Crystal  Space group  System  Method  DOS near EF (about ±0.2 eV) [states/eV per atom]
CrB-type SrSi  Cmcm  (001) surface, 6.1 Å film  PBE  1.085